{"formula": "C7H11NO4", "sg": "P21", "case": "at 4 GPa", "xc": "r2SCAN+rVV10", "hole effective mass (harmonic mean over directions) [mₑ]": 2.088}
{"formula": "Ga2Al5P7", "sg": "R3m", "case": "-1% uniaxial strain along [11-20]", "xc": "DFT (PBEsol)", "hole effective mass (harmonic mean over directions) [mₑ]": 0.336, "strain energy [meV per atom]": 0.848, "uniaxial stress (tension positive) [GPa]": -1.297}
{"formula": "SnGe5SeTe5", "sg": "Cm", "case": "+3% uniaxial strain along [001]", "xc": "DFT (PBEsol)", "remark": "doubtful: the cells may differ in a second way, such as a distortion that only some of them made, so their differences needn't come from the stated change", "hole effective mass (harmonic mean over directions) [mₑ]": 0.137, "strain energy [meV per atom]": 0.797, "uniaxial stress (tension positive) [GPa]": 0.478}
{"formula": "Zn4S2SeTe", "sg": "P3m1", "case": "-1% uniaxial strain along [0001]", "xc": "DFT (r2SCAN)", "hole effective mass (harmonic mean over directions) [mₑ]": 0.331, "strain energy [meV per atom]": 0.916, "uniaxial stress (tension positive) [GPa]": -1.138}
{"formula": "lithium lutetium arsenide Li3LuAs2", "sg": "P-3m1", "xc": "r2SCAN+SOC", "hole effective mass (harmonic mean over directions) [mₑ]": 0.263}
{"formula": "akimotoite (magnesium metasilicate)", "sg": "R-3", "case": "-4.5% uniaxial strain along [1-100], other dimensions held", "xc": "AK13", "hole effective mass (harmonic mean over directions) [mₑ]": 1.647}
{"formula": "C7H6IN3O4S2", "sg": "P1", "xc": "rVV10", "remark": "doubtful", "hole effective mass (harmonic mean over directions) [mₑ]": 3.977}
{"formula": "ZrO2", "sg": "Pca21", "case": "+3% shear strain between [010] and [100]", "xc": "DFT (PBEsol)", "hole effective mass (harmonic mean over directions) [mₑ]": 2.076, "strain energy [meV per atom]": 3.859, "shear stress [GPa]": 3.647}
{"formula": "PbFBr", "sg": "C2/m", "xc": "optB88-vdW", "hole effective mass (harmonic mean over directions) [mₑ]": 1.843}
{"formula": "C24H16S2", "sg": "P21/c", "case": "at 1 GPa", "xc": "DFT-LDA", "hole effective mass (harmonic mean over directions) [mₑ]": 2.208}
{"formula": "ordered Ca3As1.5P0.5", "sg": "Cm", "case": "on the lattice of Sr6As3P", "xc": "DFT (r2SCAN)", "hole effective mass (harmonic mean over directions) [mₑ]": 0.415}
{"formula": "C6H2Br2N2O", "sg": "P212121", "xc": "TASK", "remark": "doubtful", "hole effective mass (harmonic mean over directions) [mₑ]": 5.920}
{"formula": "MoH3F3", "sg": "R3m", "case": "at 12 GPa", "xc": "rMS-RPBEl", "hole effective mass (harmonic mean over directions) [mₑ]": 1.497}
{"formula": "Al6N5P", "sg": "R3", "xc": "WC", "hole effective mass (harmonic mean over directions) [mₑ]": 0.861}
{"formula": "RbCNS", "sg": "Pbcm", "case": "on the lattice of KCNS", "xc": "DFT-LDA", "remark": "doubtful", "hole effective mass (harmonic mean over directions) [mₑ]": 1.443}
{"formula": "YCO", "sg": "C2/m", "xc": "DFT (r2SCAN)", "hole effective mass (harmonic mean over directions) [mₑ]": 2.126}